Calculated properties

Pt2Cu2AsPS4 (Cm)
functional: r²SCAN+SOC
volume: 17.0 Å³ per atom

SrAl (I4/mmm), on the lattice of BaAl
functional: HSE
theoretical band gap: 0.00 eV